Simulation summary

[HSE06 hybrid DFT] w-AlN, aluminum vacancy paired with an oxygen-for-nitrogen substitution, charge -1, spin 1/2, about C1 symmetry, nucleus: N with 3 Al at 1.86 to 1.88 Å, with the most spin: site-projected net spin of p character (PAW sphere) = 0.507 electrons
[HSE06 hybrid DFT] bixbyite In2O3 [Ia-3], interstitial H next to interstitial O, charge 0, spin 1/2, about C1 symmetry, nucleus: O with 4 In at 2.12 to 2.26 Å and 1 O at 2.42 Å, 2.42 Å from the atom with the most spin (remark: this charge is never the stable one): site-projected net spin of p character (PAW sphere) = 0.097 electrons